r2SCAN+rVV10 gives an uncharged 180° domain wall in an SnS-type monolayer of SnSe (started between two rows, two walls per 10 cells) (remark: not checked against measurements; the wall may be at a saddle, and functionals differ widely) a σDW (negative if stripe domains are more stable) of 46.54 meV/Å, a wall width (from the steepest gradient between rows) of 7.0 Å and a maximum polar displacement between domain walls normalized to the single-domain value of 0.98.
DFT-LDA predicts that an uncharged 180° domain wall in an NbOI2-type monolayer of NbOI2 (at +4% strain along the metal-oxygen chain axis with the other axis held, started between two pairs of chains, two walls per 2 cells) (remark: not checked against measurements; the wall may be at a saddle, and functionals differ widely) has a σDW (negative if stripe domains are more stable) of 0.41 meV/Å and a maximum polar displacement between domain walls normalized to the single-domain value of 0.99.
r2SCAN+rVV10 gives an uncharged 180° domain wall in an NbOI2-type monolayer of NbOCl2 (at +2% strain along the metal-oxygen chain axis with the other axis held, started within a pair of chains, two walls per 2 cells) (remark: not checked against measurements; the wall may be at a saddle, and functionals differ widely) a σDW (negative if stripe domains are more stable) of 1.64 meV/Å and a maximum polar displacement between domain walls normalized to the single-domain value of 0.98.
DFT (PBEsol) gives an uncharged 180° domain wall in an SnS-type monolayer of SnS (at +4% strain along the armchair axis with the other axis held, started on a row with an upper metal, two walls per 6 cells) (remark: not checked against measurements; the wall may be at a saddle, and functionals differ widely) a σDW (negative if stripe domains are more stable) of 21.96 meV/Å and a maximum polar displacement between domain walls normalized to the single-domain value of 0.65.
DFT-LDA gives an uncharged 180° domain wall in a CuInP2S6-type monolayer of CuInP2S6 (at -2% biaxial strain, started between two rows of mobile ions, two walls per 2 cells) (remark: not checked against measurements; the wall may be at a saddle, and functionals differ widely) a σDW (negative if stripe domains are more stable) of 1.29 meV/Å and a maximum polar displacement between domain walls normalized to the single-domain value of 1.
r2SCAN+rVV10 gives an uncharged 180° domain wall in an SnS-type monolayer of SnTe (at +2% strain along the armchair axis with the other axis held, started on a row with an upper metal, two walls per 10 cells) (remark: not checked against measurements; the wall may be at a saddle, and functionals differ widely) a σDW (negative if stripe domains are more stable) of 30.62 meV/Å, a wall width (from the steepest gradient between rows) of 12.50 Å and a maximum polar displacement between domain walls normalized to the single-domain value of 0.91.
r2SCAN+rVV10 predicts that an uncharged 180° domain wall in an SnS-type monolayer of GeSe (started between two rows, two walls per 10 cells) (remark: not checked against measurements; the wall may be at a saddle, and functionals differ widely) has a σDW (negative if stripe domains are more stable) of 160.98 meV/Å, a wall width (from the steepest gradient between rows) of 3.7 Å and a maximum polar displacement between domain walls normalized to the single-domain value of 1.03.
r2SCAN+rVV10 predicts that an uncharged 180° domain wall in an NbOI2-type monolayer of NbOBr2 (started within a pair of chains, two walls per 2 cells) (remark: not checked against measurements; the wall may be at a saddle, and functionals differ widely) has a σDW (negative if stripe domains are more stable) of 0.92 meV/Å and a maximum polar displacement between domain walls normalized to the single-domain value of 0.96.